Calculated properties

Ac2O2Se (P-3m1) by r²SCAN -> first moment of the normalized actinium partial phonon density of states 104 cm⁻¹, first moment of the normalized oxygen partial phonon density of states 325 cm⁻¹, first moment of the normalized selenium partial phonon density of states 130 cm⁻¹